In3Pt2 (P-3m1, trigonal) was studied in DFT (PBEsol), where its cell volume per atom equals 20 Å³/atom.
Within hybrid DFT (HSE06), TiScO3 (Pmn21, orthorhombic) (remark: doubtful) is found to have a hole effective mass mh* harmonically averaged over directions of 1.907 m0.